DFT results

Within r2SCAN+rVV10//rev-vdW-DF2, the reaction chd* → cyclo[CH2CHCHCHCHCH]* + H* on Ru(0001) precovered with 2.5 acac per nm² (1.59 nm² cell, acac: acetylacetonate, chd: 1,3-cyclohexadiene) (remark: the same calculation in rev-vdW-DF2 missed its lab check on clean surfaces' barriers; any barrier to entering the layer is left out) is found to have an E_a,app (from the gas-phase reactant) of -1.55 eV.